Compound	Case	Functional	Remark	net Pt GPC at 200 °C [atoms/nm²]	net Si GPC at 200 °C [atoms/nm²]	net Pt GPC at 300 °C [atoms/nm²]	net Si GPC at 300 °C [atoms/nm²]
thermal ALD of PtSi on Si-terminated PtSi(011) (axes b < a < c) from Pt(CH3)2(cod), then SiH4, then H2	doses: 10 Pa for 2 s then 100 Pa for 10 s then 100 Pa for 10 s, with 5 s purges, cod: 1,5-cyclooctadiene	a mean-field microkinetic model on RPBE//rev-vdW-DF2 (worse than guessing on published processes)	this model missed its lab check; growth from the precursor alone may be false; the model has no sink for the precursor's carbon, so any that stays limits growth; saturation is unsure, as dense layers rebuild the surface; no growth of PtSi, with solid C favoured; that may be false, as this functional puts deposition too far uphill; not yet steady	0.00	0.0059	0.0052	0.0053